Computed values

Q: What does LAK give for Li2CaZrAs4 (P4mm)?
A: The DOS within ~0.2 eV of EF is 0.318 states/eV per atom.

Q: What does PET-MAD-S 1.6 (machine-learned potential) give for VWB4 (Pmmm) (-2% uniaxial strain along [100])?
A: The V/N is 8.1 Å³/atom.

Task: estimate the WC result for Ti5V2 (R-3m).
Answer: DOS within ~0.2 eV of EF 1.518 states/eV per atom

Task: estimate the LDA result for PdZnIn4 (#123).
Answer: compression modulus 78 GPa

Task: estimate the PET-MAD-S 1.6+D3(BJ) (machine-learned potential) result for Cd6S5Te (#146).
Answer: V/N 26.3 Å³/atom

Q: What does r²SCAN give for SrCdSSe (R3m)?
A: The c13 is 40.81 GPa, the c33 is 90.58 GPa, the c44 is 23.47 GPa, the Poisson's ratio (Voigt–Reuss–Hill average) is 0.341, the speed of sound (longitudinal, polycrystalline) is 4.129 km/s and the vt (polycrystal) is 2.028 km/s.

Task: estimate the GGA-PBEsol result for rock-salt InP (Fm-3m).
Answer: c44 27.78 GPa, Poisson's ratio (Voigt–Reuss–Hill average) 0.301, speed of sound (longitudinal, polycrystalline) 4.820 km/s, vt (polycrystal) 2.572 km/s and θD^el 313.7 K
When InP (F-43m) is measured, the Poisson's ratio is 0.36, the longitudinal speed of sound is 4.99 km/s and the transverse speed of sound is 3.08 km/s. When InP (zincblende, F-43m) is measured, the Debye temperature is 321 K (0 K).

Q: What does TM give for Cr4Al11 (#2) (+1.2% strain applied along the [100] axis)?
A: The magnetic moment per atom is 0.32 μ_B/atom.